Simulation summary

pyrochlore Hg2Ta2O7(211) surface by r2SCAN+rVV10 -> ionisation energy 7.50 eV